r2SCAN ΔSCF gives the complex formed by Be on the Al site and O on the N site (Be_Al–O_N) in wurtzite aluminum nitride (charge 0, atom: Be with 3 N at 1.72 Å, part of the defect) (remark: such values missed their lab check, which had only other elements) a ΔE_B(Be 1s) relative to Be_Al (q = -1) of 0.89 eV. PBEsol ΔSCF on r2SCAN geometries predicts that the complex formed by Be on the Si site and F on the C site (Be_Si–F_C) in 4H-silicon carbide (4H polytype, charge -1, on the C site with 4 Si at 1.89 Å and the Si site with 4 C at 1.89 to 1.90 Å, atom: Be with 3 C at 1.81 to 1.86 Å and 1 F at 1.93 Å, part of the defect) (remark: such values missed their lab check, which had only other elements) has a ΔE_B(Be 1s) relative to Be_Si (q = -2) of 1.27 eV.